Calculated properties

r2SCAN run on Y2TeS2 (No. 62), temperature: 300 finished: c-axis lattice thermal conductivity at 300 K from the Boltzmann transport equation with r2SCAN = 2.76 W/mK
r2SCAN run on SrAl2SiO3N2 (No. 19) finished: c-axis lattice thermal conductivity at 300 K from the Boltzmann transport equation with r2SCAN = 2.21 W/mK